compound; symmetry; case; method; remark; total magnetic moment per cell [μB]; maximum local spin moment [μB]
NaCrSe2; #164; Ni at the Cr position, site fraction 1/9; WC; -; 25; 2.805
Ba4Mg2AsO5; #5; dopants on nearby sites; r2SCAN+D4; doubtful; 0.500; 0.120
Ba4TaRu3O12; #166; neutral O vacancy (next to 2 Ru), 40 atoms/cell; HSE06 hybrid DFT; -; 6; 1.412
InTeI; #12; Se at the I position, site fraction 1/12; rVV10; -; 0.909; 0.390
CaTiGeO5; C2/c; Ga substituting for Ge, 1 in 4; vdW-DF-C09; -; 1; 0.263
Pb3SnSe4; #65; Bi at the Pb position (site 2 of 2), 16.7% Bi doping; optPBE-vdW; doubtful; 0.113; 0.029
CuMn5S8; #119; Al at the Mn position (4-fold site), site fraction 1/10; HISS; -; 18; 4.148
In2S3; -; Br substituting for S (site 3 of 3) in a sheet, 1 in 12; vdW-DF2; doubtful; 0.310; 0.057
FeSi-type RuSi; P213; Ni substituting for Si, 1 in 16; r2SCAN meta-GGA; doubtful: the moment doesn't fit the electron count, so bands are partly filled on this k-mesh; 1.04; 0.658
NaBaIrH6; #216; Ru at the Ir position, site fraction 1/4; DFT-LDA; -; 1; 0.852
Ag3VSe4; Pmn21; Mo substituting for V, 1 in 4; r2SCAN meta-GGA; -; 1; 0.608
Sn2S3Se; -; Bi substituting for Se in a sheet, 1 in 6; r2SCAN+D3(BJ)-ATM; -; 1; 0.304